DFT results

GaAl2NSb2 (space group Imm2, No. 44)
functional: PBE
cell volume per atom: 22.3 Å³/atom

NiPtAl6 (space group P-6m2, No. 187)
functional: PET-OMat-S (machine-learned potential)
cell volume per atom: 15.6 Å³/atom